{"formula": "MoRe", "sg": "R-3m", "case": "at 16 GPa", "xc": "DFT (PBE)", "volume [Å³/atom]": 14.7}
{"formula": "ordered Ga0.5Al1.5O3", "sg": "R3", "case": "-1% uniaxial deformation along [0001]", "xc": "MACE-MPA-0 (machine-learned potential)", "energy relative to the unstrained cell [meV/atom]": 1.058, "uniaxial stress, positive in tension [GPa]": -3.611}
{"formula": "Nb3O9Pb2Sn", "sg": "P-3m1", "xc": "r2SCAN+SOC", "density of states within about 0.4 eV of the Fermi level [states/eV per atom]": 0.402}
{"formula": "Al2CdHfO6", "sg": "P-3m1", "case": "+3% (0001) biaxial strain, out-of-plane dimension fixed", "xc": "DFT (r2SCAN)", "calculated smallest direct gap [eV]": 2.253}
{"formula": "C15 Pd2Sr", "case": "in the SrRh2 lattice", "xc": "DFT (PBEsol)", "density of states within about 0.2 eV of the Fermi level [states/eV per atom]": 0.479}
{"formula": "NaSbSe2", "sg": "R-3m", "xc": "DFT (PBEsol)", "lattice constant a [Å]": 4.088, "lattice constant c [Å]": 21.01, "density [g/cm³]": 4.960, "mean distance to the nearest neighbour [Å]": 2.905, "observed": "NaSbSe2 (β, NaCl type, high-temperature modification, Fm-3m): density 4.68 g/cm³ (directly measured, not X-ray density)"}
{"formula": "O6RbSeTe", "sg": "Imma", "xc": "SevenNet-l3i5 (machine-learned potential)", "volume [Å³/atom]": 14.6}
{"formula": "LiGaSSe", "sg": "P3m1", "case": "-2% biaxial strain in the (0001) plane", "xc": "PBE+D3(BJ)", "volume [Å³/atom]": 20.2}